Calculated properties

According to HSE06, delafossite LaCuO2 in R-3m has a calculated band gap of 3.87 eV.
According to RPA@r2SCAN, AlInIr<sub>2</sub>Zr<sub>2</sub> in P-6m2 has an energy of formation of -0.66 eV/atom.
According to PET-OMat-S (machine-learned potential), BMg<sub>3</sub>N<sub>3</sub> in P4/mmm (+1.5% uniaxial strain along [001], other dimensions held) has an energy relative to the unstrained cell of 1.705 meV/atom and a uniaxial stress, positive in tension of 3.326 GPa.
At the r2SCAN level, ZnMn2TiO6 in R3 (+1.5% biaxial strain in the (0001) plane) shows a net moment of 0.20 μB/atom.
According to HSE06, Co<sub>4</sub>SnZn<sub>3</sub> in I4/mmm has a volume of 12.2 Å³/atom.
According to PBEsol+DMFT, CoInNi<sub>2</sub>Sb in P-6m2 (+0.75% uniaxial strain along [1-100]) has a largest lasting moment of a d shell in the paramagnet of 0.235 μB, a largest instantaneous moment of a d shell of 1.350 μB and a mass enhancement of the quasiparticles of 1.485.
At the r2SCAN level, Al<sub>2</sub>LuO<sub>6</sub>Y in P-3m1 shows an energy of formation of -3.58 eV/atom.
At the MS1 level, AlBrS in P2<sub>1</sub>/m shows a calculated smallest direct gap of 3.601 eV.